DFT results

With r²SCAN, we obtain for tetragonal YSc₂Hf₆Al₃ (P4/mmm, #123) a shear modulus of elasticity of 58 GPa and a Young's modulus of elasticity of 144 GPa. With r²SCAN, we obtain for orthorhombic Ta₄NiP (Pmc2₁, #26) a shear modulus of elasticity of 90 GPa and a Young's modulus of elasticity of 240 GPa. With r²SCAN, we obtain for tetragonal MgV₃O₄ (I4/mmm, #139) a shear modulus of elasticity of 100 GPa and a Young's modulus of elasticity of 256 GPa. Calculations on cubic V₃Re₄Co (Im3̄m, #229) with r²SCAN yield a shear modulus of elasticity of 144 GPa and a Young's modulus of elasticity of 372 GPa. With r²SCAN, we obtain for rhombohedral Y₂B₂O (R3̄m, #166) a shear modulus of elasticity of 131 GPa and a Young's modulus of elasticity of 308 GPa. With r²SCAN, we obtain for HfTi2W (F-43m) a shear modulus of elasticity of 33 GPa and a Young's modulus of elasticity of 92 GPa. With r²SCAN, we obtain for triclinic W₉Re (P1̄, #2) a shear modulus of elasticity of 162 GPa and a Young's modulus of elasticity of 416 GPa. Calculations on hexagonal Sc₂Hf₄Ta₃ (P6₃/mcm, #193) with GGA-PBEsol yield a shear modulus of elasticity of 59 GPa and a Young's modulus of elasticity of 152 GPa. Calculations on rhombohedral Zr₂W₃Re (R3̄m, #166) with r²SCAN yield a shear modulus of elasticity of 96 GPa and a Young's modulus of elasticity of 254 GPa. With r²SCAN, we obtain for tetragonal Ta₂Co (I4/mcm, #140) a shear modulus of elasticity of 83 GPa and a Young's modulus of elasticity of 222 GPa. Calculations on cubic LiZr₃O (Pm3̄m, #221) with r²SCAN yield a shear modulus of elasticity of 46.3 GPa and a Young's modulus of elasticity of 123 GPa. With r²SCAN, we obtain for cubic Hf₂ReAl (Fm3̄m, #225) a shear modulus of elasticity of 78 GPa and a Young's modulus of elasticity of 203 GPa. With r²SCAN, we obtain for hexagonal CuBeAlSi₂S₇ (P6₁, #169) a shear modulus of elasticity of 27 GPa and a Young's modulus of elasticity of 69 GPa. With r²SCAN, we obtain for tetragonal HfRu₂RhIn₂ (P4/mmm, #123) a shear modulus of elasticity of 94 GPa and a Young's modulus of elasticity of 241 GPa. With r²SCAN, we obtain for full-Heusler Ru₂VGe a shear modulus of elasticity of 120 GPa and a Young's modulus of elasticity of 311 GPa. Calculations on rock-salt ZrN (Fm-3m) with r²SCAN yield a shear modulus of elasticity of 157 GPa and a Young's modulus of elasticity of 392 GPa. Experiment gives it a shear modulus of 160 GPa and a Young's modulus of 510 GPa (fcc). Calculations on rhombohedral YZr₄N₂ (R3̄m, #166) with r²SCAN yield a shear modulus of elasticity of 67 GPa and a Young's modulus of elasticity of 172 GPa. Calculations on hexagonal Hf₆BeGe₂ (P6̄2m, #189) with r²SCAN yield a shear modulus of elasticity of 83 GPa and a Young's modulus of elasticity of 205 GPa. With r²SCAN, we obtain for hexagonal Ni₄Zn₃Al₆Si (P6₃/mmc, #194) a shear modulus of elasticity of 54 GPa and a Young's modulus of elasticity of 143 GPa. Calculations on rhombohedral HfAl (R3̄m, #166) with r²SCAN yield a shear modulus of elasticity of 98 GPa and a Young's modulus of elasticity of 232 GPa. Calculations on tetragonal TaVCr (P4₁22, #91) with GGA-PBEsol yield a shear modulus of elasticity of 97 GPa and a Young's modulus of elasticity of 256 GPa. Calculations on double perovskite Sr₂InSbO₆ with r²SCAN yield a shear modulus of elasticity of 76 GPa and a Young's modulus of elasticity of 195 GPa. Calculations on AlV3O9 (C2/c) with r²SCAN yield a shear modulus of elasticity of 35 GPa and a Young's modulus of elasticity of 85 GPa. Calculations on tetragonal YPd₂O₄ (I4₁/a, #88) with r²SCAN yield a shear modulus of elasticity of 66 GPa and a Young's modulus of elasticity of 177 GPa. With r²SCAN, we obtain for orthorhombic In₃Zr₄SnTe₄ (Pmmm, #47) a shear modulus of elasticity of 53 GPa and a Young's modulus of elasticity of 132 GPa. Calculations on Y3MgWRh4 (I4mm) with r²SCAN yield a shear modulus of elasticity of 39 GPa and a Young's modulus of elasticity of 105 GPa. With r²SCAN, we obtain for monoclinic Ge₂Si₂O₇ (C2/c, #15) a shear modulus of elasticity of 25 GPa and a Young's modulus of elasticity of 56 GPa. With r²SCAN, we obtain for hexagonal Ta₂Be₃Ge (P6₃/mmc, #194) a shear modulus of elasticity of 151 GPa and a Young's modulus of elasticity of 358 GPa. With r²SCAN, we obtain for hexagonal ScNbGaC (P6̄m2, #187) a shear modulus of elasticity of 97 GPa and a Young's modulus of elasticity of 236 GPa. Calculations on trigonal CsK₂YNb₂O₈ (P3̄, #147) with r²SCAN yield a shear modulus of elasticity of 28 GPa and a Young's modulus of elasticity of 69 GPa. With r²SCAN, we obtain for cubic Mn₇Ni₈Be (Pm3̄m, #221) a shear modulus of elasticity of 79 GPa and a Young's modulus of elasticity of 203 GPa. With r²SCAN, we obtain for Ti2Ge (P-62m) a shear modulus of elasticity of 81 GPa and a Young's modulus of elasticity of 204 GPa.